Simulation summary

formula	case	functional	harmonic average of the effective mass of holes over crystal directions [m_0]	E_strained − E_unstrained [meV atom⁻¹]	2D uniaxial stress σ (positive in tension) [N/m]
platinum ditelluride	two-dimensional structure, +0.75% uniaxial strain along the shortest lattice vector	PBE	0.516	0.396	0.439